Computed values

crystal & space group & theory & mean interband ε″ (800–2500 nm) \\
\hline
tetragonal Ca$_5$AuSi$_2$ & I4/mcm, No. 140 & r²SCAN & 19 \\